Computed values

bare W(110), surface W atom (bonded to 10 W, and to 2 C of the adsorbate; 0.1 Å above the adsorbate-free surface's top heavy atom) beside intact adsorbed Mo(C6H6)2, coverage 0.88 per nm² by r2SCAN on r2SCAN+rVV10 geometries (remark: partly dissociated, with a bond stretched by over 18%) -> net Bader charge of the tungsten atom in the ground state 0.29 e, QTAIM charge of W in the presence of the core hole, including the hole's charge -0.31 e
an extra W atom in amorphous Si2N2O, charge +2, mean over cells' lowest sites by r2SCAN meta-GGA (remark: a learned potential made the glass; the guest binds to a flaw of the glass in some cells) -> Bader charge of W 1.79 e, net spin moment 1.3 μ_B